When an O atom (neighbours Ga at 1.85 Å (which has 3 O), Ga at 1.89 Å (5 O), Zn at 1.94 Å (5 O); 3.2 Å from the defect) at an O vacancy holding one H (charge 0; as H on metal; the missing O was bonded to 1 In, 1 Ga and 2 Zn; nearest metals Ga at 1.8 Å, Zn at 2.1 Å, In at 2.4 Å, Zn at 2.5 Å and Ga at 3.5 Å) in a-InGaZnO4 cooled at a rate of 3 × 10¹² K/s is calculated with LAK on r2SCAN geometries (remark: not checked against measurements; a learned potential made the glass; it may ionize in a larger cell; this form is never the stable one in HSE06), the ¹⁷O isotropic hyperfine coupling constant is -57.6 MHz, the ¹⁷O hyperfine principal value (smallest in magnitude) is -46.1 MHz, the ¹⁷O HFC tensor principal value of intermediate magnitude is -46.4 MHz and the largest-magnitude ¹⁷O A-tensor principal component is -80.3 MHz.